DFT results

We ran DFT (LDA) on BaCaCdP2 (Cmc21) and found that its electron band mass is 0.35 m_e.

We ran DFT-PBEsol on rhombohedral ordered In0.4Ga0.6N (R3m) (remark: doubtful: the gap is so narrow that the bands may be inverted) and found that its electron band mass is 0.05 m_e.

We ran DFT-r2SCAN on tetragonal Ba2 Hf1 S2 Se2 (I4/mmm) (remark: doubtful) and found that its electron band mass is 0.28 m_e.

When rhombohedral F4 H1 Li5 (R-3m) is calculated with DFT-r2SCAN, the electron band mass is 0.72 m_e.

We ran GAM on CaLuLiS3 (C2/m) and found that its electron band mass is 0.43 m_e.

When rhombohedral ordered In0.25Al0.75P0.25Sb0.75 (R3m) is calculated with HSE12s, the electron band mass is 0.13 m_e.

We ran r²SCAN+rVV10 on triclinic ordered CdSn0.5Si0.5As0.5Sb1.5 (P1) and found that its electron band mass is 0.03 m_e.

We ran rVV10 on rhombohedral Br1 F1 I1 Sc1 (R3m) (remark: doubtful) and found that its electron band mass is 1.28 m_e.

When monoclinic Be2 Mg1 Se3 (Cc) is calculated with TASK, the electron band mass is 0.36 m_e.

When trigonal Hf1 Pt1 S6 Zr1 (P3m1) is calculated with r²SCAN+D3(BJ), the electron band mass is 0.65 m_e.

When tetragonal ordered Cs0.5K0.5LiS (P4mm) is calculated with TASK (remark: doubtful), the electron band mass is 0.68 m_e.

We ran vdW-DF-cx on trigonal Mg1 Pb3 S4 (P3m1) and found that its electron band mass is 0.53 m_e.

We ran r²SCAN+D3(BJ) on rhombohedral H4 Se1 Y2 (R-3m) and found that its electron band mass is 0.54 m_e.

We ran r²SCAN+rVV10 on monoclinic Ge2 Pt1 S1 Se5 (Cm) and found that its electron band mass is 0.38 m_e.

When triclinic Ag1 Mg1 O3 S1 V1 (P1) is calculated with DFT-r2SCAN, the electron band mass is 2.60 m_e.

When rhombohedral ordered PbS0.25Se0.25Te0.5 (R3m) is calculated with rMS-RPBEl, the electron band mass is 0.72 m_e.

We ran DFT-PBEsol on half-Heusler ZrIrSb and found that its electron band mass is 0.40 m_e.

When SrPbCu4O4 (I-4m2) is calculated with DFT-r2SCAN, the electron band mass is 0.70 m_e.

When trigonal Li1 Se2 Y1 (P3m1) is calculated with v2-sregTM, the electron band mass is 0.84 m_e.

When cubic Pb1 S4 Zn3 (P-43m) is calculated with PBEsol+D3(BJ), the electron band mass is 0.33 m_e.

We ran LDA (VWN) on tetragonal ordered AlSb0.5As0.5 (P-4m2) ((1+1) SL) and found that its electron band mass is 0.11 m_e.

When tetragonal Au1 La1 O1 (P4/nmm) is calculated with HISS, the electron band mass is 0.16 m_e.

We ran MVS on monoclinic C3 Mg2 N6 Zn1 (C2/m) and found that its electron band mass is 0.98 m_e.

We ran DFT-r2SCAN on Cs2TeBr3Cl3 (Cm) (remark: doubtful) and found that its electron band mass is 0.56 m_e.

We ran DFT-HSE06 on tetragonal ordered Cd0.5Zn0.5SiSb2 (I-4) and found that its electron band mass is 0.07 m_e.

When orthorhombic Cl3 Li2 Tl1 (Immm) is calculated with DFT-PBEsol, the electron band mass is 0.55 m_e.

When trigonal ordered Pb2GeSe0.5Te2.5 (P3m1) is calculated with DFT-PBEsol, the electron band mass is 0.12 m_e.

When rhombohedral Al1 Bi1 Ca2 O6 (R3) is calculated with MS-PBEl, the electron band mass is 0.59 m_e.

We ran DFT-r2SCAN on rhombohedral H2 Hf1 Te1 (R3m) and found that its electron band mass is 0.29 m_e.

We ran DFT-HSE06 on LiInSe2 (P-4m2) and found that its electron band mass is 0.19 m_e.

We ran rev-vdW-DF2 on BaSe3 (P4/mbm) (remark: doubtful) and found that its electron band mass is 0.32 m_e.

When orthorhombic S3 Se1 Sn1 Sr2 (Ama2) is calculated with DFT-PBEsol, the electron band mass is 0.37 m_e.